{"formula": "monoclinic ordered Ga0.5Al0.5Sb", "sg": "Cm, No. 8", "case": "+3% strain applied along the [010] axis", "xc": "r2SCAN", "volume [Å^3/atom]": 30}